an O vacancy with added 2 F near the interface of amorphous ZrO2 on amorphous Al2O3, 0.1 Å into the amorphous Al2O3 from interface 1 by DFT-HSE06 (remark: one site in one model; the defect moves or rebonds away from this site; includes a wider rearrangement of the stack; its depth differs with its charge; not checked against measurements) => energy released on binding 2 free F atoms at constant charge +1 7.57 eV